Computed values

| crystal | space group | case | theory | result | measured |
|---|---|---|---|---|---|
| Fe₃CoLi₂O₆ | #12 | transition: Curie | r2SCAN+U fit to orders, mean field | MFA Curie temperature from a fit to different magnetic orderings 314 K | - |
| Cr2VO6 | Pna21 | transition: Curie | r2SCAN+U fit to orders | MFA Curie temperature from a fit to different magnetic orderings 812 K; paramagnetic Curie temperature θp by total-energy mapping of magnetic orders 739 K; magnon bandwidth from energy mapping 315 meV | - |
| Fe₄CoMgO₈ | #216 | transition: Curie | r2SCAN+U fit to orders | MFA Curie temperature from a fit to different magnetic orderings 268 K; paramagnetic Curie temperature θp by total-energy mapping of magnetic orders -147 K; magnon bandwidth from energy mapping 88 meV; spin wave stiffness coefficient from exchange constants fitted to spin configurations 31 meV Å² | - |
| LiFeCr4Se8 | F-43m | transition: Curie | r2SCAN fit to orders, mean field | MFA Curie temperature from a fit to different magnetic orderings 408 K | - |
| Ga₃Fe₆Co₃O₁₆ | #6 | transition: Curie | r2SCAN+U fit to orders | MFA Curie temperature from a fit to different magnetic orderings 266 K; paramagnetic Curie temperature θp by total-energy mapping of magnetic orders -49 K; magnon bandwidth from energy mapping 93 meV; spin wave stiffness coefficient from exchange constants fitted to spin configurations 32 meV Å² | - |
| PdMnF₄ | #47 | transition: Curie | r2SCAN+U fit to orders, mean field | MFA Curie temperature from a fit to different magnetic orderings 351 K | - |
| MnNiAc₂O₆ | #148 | transition: Curie | r2SCAN+U fit to orders | MFA Curie temperature from a fit to different magnetic orderings 497 K; paramagnetic Curie temperature θp by total-energy mapping of magnetic orders 461 K; magnon bandwidth from energy mapping 239 meV; spin wave stiffness coefficient from exchange constants fitted to spin configurations 191 meV Å² | - |
| CrPdKF₆ | #216 | transition: Curie | r2SCAN+U fit to orders, mean field | MFA Curie temperature from a fit to different magnetic orderings 240 K | - |
| Cr3WO8 | P2 | transition: Curie | r2SCAN+U fit to orders, mean field | MFA Curie temperature from a fit to different magnetic orderings 431 K | - |
| CoFe3O6 | Cm | transition: Curie | r2SCAN+U fit to orders | MFA Curie temperature from a fit to different magnetic orderings 958 K | - |
| CoPdF6 | R-3 | - | r2SCAN+U fit to orders, mean field | MFA Curie temperature from a fit to different magnetic orderings 22 K | - |
| VO₂ (vanadium dioxide) | #14 | - | r2SCAN+U fit to orders, mean field | MFA Curie temperature from a fit to different magnetic orderings 181 K | - |
| Cr2TaO6 | P21 | - | r2SCAN+U+rVV10 fit to orders, mean field | MFA Curie temperature from a fit to different magnetic orderings 729 K | - |
| RhMnO₃ | #146 | transition: Curie | r2SCAN+U fit to orders, mean field | MFA Curie temperature from a fit to different magnetic orderings 778 K | - |
| V₂O₃ (vanadium sesquioxide) | #36 | transition: Curie | r2SCAN+U fit to orders, mean field | MFA Curie temperature from a fit to different magnetic orderings 289 K | - |
| spinel manganese ferrite | #227 | transition: Curie | r2SCAN+U fit to orders | MFA Curie temperature from a fit to different magnetic orderings 716 K; paramagnetic Curie temperature θp by total-energy mapping of magnetic orders -810 K; magnon bandwidth from energy mapping 101 meV; spin wave stiffness coefficient from exchange constants fitted to spin configurations 363 meV Å² | Curie-Weiss temperature = 580 K (spinel, polycrystal, magnetic susceptibility) |